Simulation summary

1. ScTa5C6 [C2/m]: DFT-r2SCAN elastic constant (C11) 607 GPa, elastic constant (C12) 149 GPa, elastic constant (C13) 176 GPa, elastic constant (C22) 610 GPa, elastic constant (C23) 180 GPa, elastic constant (C33) 577 GPa
2. CrAu5 [C2/m]: DFT-r2SCAN log moment slope with log volume 0.27, hydrostatic bulk modulus 144 GPa
3. Ca3Mg2Al [Cmmm]: DFT-r2SCAN field gradient Vzz (Al) 0.36 ×10²¹ V/m², field gradient's asymmetry (Al) 0.81, quadrupole coupling size (Al) 1.26 MHz, highest NQR line (Al) 0.344 MHz
4. CaZr2N3 [Immm]: DFT-r2SCAN interband ε2 (0.5 eV) 9.6, interband ε2 (0.75 eV) 6.3, interband ε2 (1 eV) 6.0, interband ε2 (1.25 eV) 6.2, interband ε2 (1.5 eV) 6.4, interband ε2 (2 eV) 3.4